The reaction Si-H + HCl → Si-Cl + H2 of one molecule with one Si-H bond in hydrogenated amorphous silicon carbide (SiC:H) with 42% H (modelled as Si40C44H60) (at one 1.48 Å bond picked as typical, with the attacked Si bonded to H at 1.48, C at 1.92, C at 1.93 and C at 2.03 Å, and the leaving H to 1 Si) was studied in PBE0-D3(BJ) on r2SCAN+rVV10 geometries (remark: the same calculation in r2SCAN+rVV10 missed its lab check on reaction energies; the glass is a bond-switching model), where its E(reacted glass) + E(gas-phase by-product) − E(pristine glass) − E(gas-phase reactant) equals -0.17 eV.
Within r²SCAN, an O atom (bonded to 1 In, 1 Ga and 1 Zn; 3.44 Å from the defect) at an O vacancy holding one H (charge +1; as H on metal; the missing O was bonded to 3 In; nearest metals In at 2.0 Å, In at 2.1 Å, In at 2.3 Å, Zn at 3.1 Å and In at 3.1 Å) in amorphous-phase InGaZnO4 (remark: such values missed their lab check; a learned potential made the glass) is found to have a ¹⁷O quadrupole coupling C_Q (eQV_zz/h) of 5.18 MHz and a quadrupolar asymmetry of 0.79.
the polar Pca2₁ phase of HfO2 with 3.12 cat.% Ca and compensating vacancies on 1.56% of O sites ((111) epitaxial film, biaxial strain of -1%, alloy modelled by one Hf31CaO63 SQS, spatially uniform switching by oxygen transit through the metal planes, via Pbcm) was studied in GGA-PBEsol (remark: the same calculation in r2SCAN+rVV10 missed its lab check; real films switch at far lower fields), where its intrinsic switching field from the maximum slope of the energy path, forward equals 20.4 MV/cm and its backward-switching intrinsic E_c, from the steepest gradient of the energy–polarization path equals 19.4 MV/cm.
Within HSE06 on r2SCAN geometries, an O atom (bonded to 4 In; 3.26 Å from the defect) (the higher in coupling of 2 such) at interstitial H (charge +1; as a hydroxyl; nearest metals In at 2.4 Å, In at 2.6 Å, In at 2.7 Å, In at 2.7 Å and Ga at 2.9 Å) in amorphous In-Ga-O with In:Ga = 2:1 (remark: such values missed their lab check; a learned potential made the glass) is found to have a ¹⁷O quadrupole coupling C_Q (eQV_zz/h) of -2.03 MHz.
Within transition-state theory on optB88-vdW//r2SCAN+rVV10, HfCl4 adsorbed on a full inhibitor layer of butylphosphonic acid (bound by BuPO3H2 → PC4H10O3* + ½ H2; 5.7 per nm²), less one molecule per cell, on bare Ru(0001) (1.57 nm² cell) (remark: not checked against measurements; the reference layer relaxed to a lower form; with estimated vibrations) is found to have a log10 of the rate constant for non-dissociative desorption in s⁻¹ at 150 °C of 12.1 and a log10 of the rate constant for non-dissociative desorption in s⁻¹ at 250 °C of 13.0.
Within transition-state theory on rev-vdW-DF2//r2SCAN+rVV10 (no better than guessing on published processes), the initial uptake of tricarbonyl(trimethylenemethane)ruthenium with no inhibitor on Ir(111) (clean) vs. a-SiO2 (4.1 OH nm⁻²) (precursor gas at 10 Pa) (remark: this method missed its lab check on sticking probabilities; first steps on ideal surfaces, not a film's selectivity; one patch of a glass that a learned potential made; the limits are for a further step that takes 1 s or no time; the reference surface relaxed to a lower form; the slab has a lower form; this approach missed its lab check on selectivity; uptake on Ir(111) may be too high) is found to have a lower bound on the orders of magnitude by which uptake is faster on Ir(111) than on SiO2 at 250 °C of 7.9, a lower bound on the orders of magnitude by which uptake is faster on Ir(111) than on SiO2 at 350 °C of 7.5, an upper limit of log10(R_Ir(111)/R_SiO2) for uptake at 250 °C of 10.3 and an upper limit of log10(R_Ir(111)/R_SiO2) for uptake at 350 °C of 11.6.
Within r2SCAN-D4//ωB97X-D3(BJ), the gas-phase ion-pair formation e⁻ + Ga(O)Me → GaMe⁺ + O⁻ + e⁻ (remark: not checked against measurements) is found to have a thermochemical reaction threshold ΔE(0 K) of 10.83 eV.
A vacancy of Si in α-quartz SiO2 (space group P3221) (charge -1, spin 1/2, about C1 symmetry, nucleus: O with 2 Si at 1.61 Å, 2.5 Å from the atom with the most spin) was studied in HSE (remark: this charge is never the stable one), where its oxygen-17 hyperfine interaction tensor eigenvalue closest to zero equals -11.2 MHz, its ¹⁷O principal hyperfine coupling constant (middle by magnitude) equals -11.4 MHz, its ¹⁷O HFC principal value A_ii (greatest in magnitude) equals -34.7 MHz and its A_iso^core(¹⁷O) equals 5.88 MHz.
Within CCSD(T)-corrected RPA+rSE//r2SCAN+rVV10, TMA adsorbed on F-terminated Si(111) with one F per outermost Si atom (molecularly adsorbed at 0.87 per nm²) (remark: not checked against measurements; an idealized termination; counts from the monomer, though the vapour can be largely dimers) is found to have an adsorbate binding energy E_b (more negative = stronger binding) of -0.35 eV.
a bilayer of MoSSe (S-Mo-Se from the bottom) on WSe2 sliding from AbA BaB to AbA CbC stacking (sites lettered from the bottom, anions in capitals, strained to a common lattice) was studied in LDA (remark: not checked against measurements), where its a equals 3.216 angstrom, its change in the electrostatic potential step (top vacuum minus bottom vacuum) equals -18.7 mV, its switchable 2D polarization (half the absolute change in out-of-plane dipole moment per unit area) equals 0.083 pC/m, its activation energy for sliding away from AbA BaB stacking equals 32.68 meV per unit cell, its sliding barrier per area (initial stacking AbA BaB) equals 3.649 meV/Å^2 and its sliding barrier height (initial stacking AbA CbC) equals 4.61 meV per unit cell.
Within scalar-relativistic r2SCAN, the K + Ca system (two neutral atoms in free space) (lowest-lying electronic state obtained) is found to have a highest occupied one-electron energy level at an internuclear separation of 0.5 Å of -3.35 eV, a highest occupied one-electron energy level at an internuclear separation of 0.6 Å of -4.80 eV, a highest occupied one-electron energy level at an internuclear separation of 0.7 Å of -5.61 eV, a highest occupied one-electron energy level at an internuclear separation of 0.8 Å of -4.98 eV, a highest occupied one-electron energy level at an internuclear separation of 0.9 Å of -4.30 eV and a highest occupied one-electron energy level at an internuclear separation of 1 Å of -3.85 eV.
Within RPBE on rescaled r2SCAN geometries, a freestanding 0.82 nm thick membrane with (110) surface orientation, made of RuSi (space group Pm-3m) (4-layer slab) (remark: this method missed its lab check on elements' work functions) is found to have a work function Φ of 4.77 eV.
Within r2SCAN+rVV10, methoxo(methyl)bis(methylcyclopentadienyl)hafnium adsorbed on a full inhibitor layer of butanethiol (bound by BuSH → C4H9S* + ½ H2; 6.1 per nm²) on bare Cu(111) slab (supercell area of 1.48 nm²) is found to have a smallest adsorbate–inhibitor H–H separation of 2.32 angstrom, a vertical position of the precursor's Hf atom relative to the topmost non-hydrogen atom of the unperturbed layer, positive above of 4.4 angstrom and a net Bader charge on the adsorbed molecule of 0.00 e.
Within PBEsol on r2SCAN geometries, the recoil ejection of Al from the surface of bare (110) face of Al (kick along the outward normal to the Al atom, which has 7 Al-Al bonds to the surface and is outermost, 0.90 nm² cell at 0 K) (remark: the same calculation in r2SCAN missed its lab check on differences between elements' cohesive energies) is found to have an energy cost of removing a neutral aluminum atom with all atomic positions fixed of 4.06 eV.
Within r²SCAN, an In atom (bonded to 4 O; 3.01 Å from the defect) at an O vacancy holding one H (charge +1; as H on metal; the missing O was bonded to 3 In and 1 Zn; nearest metals In at 2.0 Å, Zn at 2.5 Å, In at 2.6 Å, In at 2.8 Å and In at 3.0 Å) in amorphous In-Zn-O with In:Zn = 5:1 (remark: not checked against measurements; a learned potential made the glass; without the cell's charged background, about 0.2 eV higher per unit of positive charge; with the core hole its sign may differ) is found to have an In 1s XPS binding energy shift (initial-state approximation) referenced to the mean of all In sites in the defect-free film of 0.41 eV and a ΔE_B(In 1s, initial state) with respect to the same site in the defect-free cell of 0.26 eV.
Within r²SCAN, the polar Pca2₁ phase of HfO2 with 12.5 cat.% Sm and compensating vacancies on 3.12% of O sites (zero external stress, random alloy modelled by one Hf28Sm4O62 SQS) (remark: not checked against measurements; 4f levels left out) is found to have a calculated VBM–CBM gap (counting any defect levels) of 4.27 eV.
Within harmonic transition-state theory on r2SCAN+rVV10//rev-vdW-DF2, the step in which adsorbed Al(CH3)2Cl2 and adsorbed TaCl4 react to give adsorbed Ta(CH3)Cl4 and adsorbed Al(CH3)Cl2 on Al-terminated Al3Ta(110) (remark: the same calculation in rev-vdW-DF2 missed its lab check on barriers; the program warned about an electronic state; the saddle is only one stage's, and another may be higher; DFT didn't follow the whole path; further bonds break past the saddle) is found to have a log10 of the forward rate constant in s⁻¹ at 200 °C, per site at unit coverages of -14.2, a log10 of the forward rate constant in s⁻¹ at 300 °C, per site at unit coverages of -9.8 and a log10 of the forward rate constant in s⁻¹ at 400 °C, per site at unit coverages of -6.7.
the SiCl adsorbate layer on the mixed Mo–Si termination of tetragonal MoSi2(110) (A = 1.25 nm²) was studied in rev-vdW-DF2, where its work function Φ at 0.8 nm⁻² equals 4.76 eV, its average net Bader charge on each adsorbate at 0.8 nm^-2 equals -0.37 e, its work function Φ at 3.2 nm⁻² equals 5.16 eV, its average net Bader charge on each adsorbate at 3.2 nm^-2 equals -0.18 e, its work function Φ at 5.6 nm⁻² equals 5.36 eV and its average net Bader charge on each adsorbate at 5.6 nm^-2 equals -0.12 e.
a vacuum-separated HfO2 (011) slab containing 3 cation planes and constructed from the nonpolar orthorhombic structure (space group Pbcn) (hkl relative to a 4.9 Å × 5.7 Å × 5.2 Å cell, unpassivated) was studied in PBEsol on r2SCAN+rVV10 geometries (remark: not checked against measurements; the film left that phase as it relaxed, and what it became depends on the search), where its surface excess energy per unit area relative to the parent crystal, averaged over both sides equals 1.465 J/m2, its energy above the bulk monoclinic (P21/c) polymorph equals 1286.7 meV per cation and its magnitude of the vacuum-level step across the film equals 0.00 eV.
Within r2SCAN+rVV10, BuPO3H2 adsorbed on Mo(110), with half a layer of O in threefold hollows (2×1) (coverage 0.55 per nm², reacted: split into C4H10PO3 (on Mo) and H (on O), 1 O-H bond opened) (remark: not checked against measurements; other products may be lower) is found to have an adsorption energy of the reacted state relative to the gas-phase molecule (negative if exothermic) of -2.72 eV.
Within ωB97M-V//ωB97X-D3(BJ), gaseous CClBrI⁻ (anion of: bromochloroiodomethyl radical) is found to have a spin multiplicity of the lowest electronic state of 1.
Within r2SCAN+rVV10//rev-vdW-DF2, MoNCl3 adsorbed on the Mo/N-terminated (001) surface of β-Mo2N (remark: the same calculation in rev-vdW-DF2 missed its lab check) is found to have a ΔE_form (ref. Mo(s), HCl(g), NH3(g), H2(g)) of -5.51 eV.
Within r2SCAN on r2SCAN+rVV10 geometries, a Ga atom (in C2H6Ga; bonded to 2 C, and to 2 O of the surface) of reacted GaMe3 (split into C2H6Ga (on O) and CH3 (on Zn)) on hydroxyl-terminated wurtzite ZnO(0001) with bridging OH at a surface density of 5.6 nm⁻² (θ = 0.92 nm⁻²) (remark: the slab has an unscreened polarization field; other products may be lower) is found to have a Ga Bader charge (ground state) of 1.51 e, a net Bader charge of the core-ionized gallium atom, core-hole charge included of 1.83 e and an increase in the adsorbate's Bader electron population with the core hole (an overestimate of the charge transfer) of 0.28.
B on Si's site next to F on C's site in 4H-SiC (space group P63mc) (4H polytype, charge +2, Cs symmetry, local vibrational mode: the 2nd highest of 2, mostly of atoms other than the defect's B and F, in a phonon gap) was studied in r²SCAN, where its mode KE fraction on one C at 1.63 Å from defect B (higher of 2 values) equals 0.14, its fraction of the mode's kinetic energy on a C atom 1.63 Å from the defect's B atom (smaller fraction of 2 such atoms) equals 0.12, its fraction of the mode's kinetic energy on a nearby C atom (largest contribution among 4 such atoms) equals 0.11, its fractional contribution of a nearby carbon atom to the kinetic energy of the mode (2nd highest of 4 such contributions) equals 0.10, its fraction of the mode's kinetic energy on a nearby C atom (3rd largest contribution among 4 such atoms) equals 0.10 and its fraction of the mode's kinetic energy on a nearby C atom (4th largest contribution among 4 such atoms) equals 0.08.
Within rev-vdW-DF2//r2SCAN+rVV10, the reaction O-[C3H9Si]* + AlMe2(OiPr) → O-AlMe(OiPr)* + [C3H9Si]Me (AlMe2(OiPr) = isopropoxodimethylaluminium) at a full inhibitor layer of (dimethylamino)trimethylsilane (bound by SiMe3(NMe2) + H* → SiC3H9* + C2H7N; 2.7 per nm²) on amorphous Al2O3 with 7.2 OH per 100 Å² of surface (supercell area of 1.11 nm²) (remark: not checked against measurements; one patch of a glass that a learned potential made; the slab has a lower form) is found to have a transition-state energy relative to the separated reactants of 0.42 eV, a surface reaction barrier starting from the adsorbed state of 1.45 eV, a reaction energy before product desorption, relative to the separated reactants of -0.74 eV and a reaction energy to the fully separated products, referenced to the separated reactants of -0.49 eV.
An O atom (neighbours Zn at 2.04 Å (which has 4 O), In at 2.15 Å (6 O), In at 2.18 Å (6 O), In at 2.41 Å (6 O)) in amorphous In-Zn-O with In:Zn = 1:1 (quenched structure 4, no defects, broadening of 1 eV, energy axis shifted so the ZnO peak matches experiment) was studied in r2SCAN with a full core hole (remark: not checked against measurements; a learned potential made the glass), where its peak absorption cross section at the oxygen K edge (1st peak out of 3) equals 1.15 Mb, its peak absorption cross section at the oxygen K edge (2nd peak out of 3) equals 0.80 Mb and its σ_abs at the 3rd of 3 O K-edge peaks equals 0.65 Mb.
O_i diffusion in AlTiN2 (space group I4_1/amd) (in its equilibrium configuration O kicks out a host N atom and occupies its site) was studied in PBEsol on rescaled r2SCAN geometries (remark: not checked against measurements), where its E_m (3D diffusion, without ZPE) equals 2.47 eV and its 3D diffusion barrier with r2SCAN zero-point correction equals 2.46 eV.
Within PBE0-D3(BJ), gaseous AuMe(PMe3) is found to have a permanent electric dipole moment of 5.89 D, a HOMO level of -6.22 eV, a calculated E_gap (HOMO-LUMO) of 5.80 eV, a vibrational zero-point energy of 393.7 kJ mol⁻¹, an absolute entropy at 298 K (standard state) of 426 J/(mol K) and a harmonic wavenumber of the most intense infrared absorption of 975 cm⁻¹.
The etch step (*Ge)2(*SiH)GeH + HCl(g) → (*Ge)2GeHCl + *SiH2 (HCl breaking the Ge-Si dimer bond) on Si0.5Ge0.5(100)-(2×1), with one H on each dimer atom (cell area 1.22 nm²) was studied in HSE06-D3(BJ)//r2SCAN+rVV10 (remark: r2SCAN+rVV10 missed its lab check on barriers; one random arrangement of the alloy), where its E(TS) − E(adsorbed state) equals 1.41 eV, its transition-state energy relative to the separated reactants equals 1.23 eV, its activation energy of the reverse reaction equals 1.95 eV and its highest overall barrier between any state and a later state on the energy profile equals 1.41 eV.
An O atom (neighbours Ga at 1.84 Å (which has 5 O), In at 2.08 Å (6 O), In at 2.14 Å (6 O)) in amorphous In-Ga-Zn oxide (In:Ga:Zn = 3:1:1) (defect-free, quenched sample 1) was studied in LAK ΔSCF on r2SCAN geometries (remark: not checked against measurements; a learned potential made the glass), where its O 1s core-level binding energy shift relative to the O average in the defect-free film equals -0.26 eV.
the gas-phase dissociation HfCpF3 → HfF3 + Cp was studied in ωB97M-V//ωB97X-D3(BJ) (remark: not checked against measurements), where its BDE(0 K) equals 4.43 eV.
Within r²SCAN, one oxygen atom introduced into the amorphous Ta2N structure (single-cell value, topmost saddle of the optimal percolation path, neighbors Ta (1.98 Å), Ta (1.99 Å), Ta (2.20 Å)) (remark: a learned potential made the glass) is found to have an imaginary vibrational frequency of O in the fixed host (lowest of three modes) of 127 cm⁻¹, a vibrational wavenumber of O in the frozen host (intermediate of three modes) of 322 cm⁻¹ and a wavenumber of the highest of three localised oxygen modes in a rigid host of 711 cm⁻¹.